Task: estimate the harmonic transition-state theory on rev-vdW-DF2 result for the splitting of surface-bound N2H4 into 2 surface-bound NH2 fragments on molybdenum(110) with a pre-existing fluorine coverage of 7.1 atoms per nm² (1.12 nm² cell) (remark: this method missed its lab check on clean surfaces' barriers; the layer rearranges into a higher form than its reference, and a lower one may exist; any barrier to entering the layer is left out).
Answer: log10 γ (reaction probability per gas-phase collision with the surface, no blocking by the layer, 300 °C) 0.0

Q: What does harmonic transition-state theory on RPBE//rev-vdW-DF2 give for the reaction Ru(EtCp)2* → Ru(cyclo[C(CHCH3)CHCHCHCH])(EtCp)* + H* on Ru(0001) precovered with 7.5 NH per nm² (1.59 nm² cell) (remark: any barrier to entering the layer is left out; may be too fast, as any rise to the separated fragments isn't counted)?
A: The log10 γ (reaction probability per gas-phase collision with the surface, no blocking by the layer, 300 °C) is -25.8.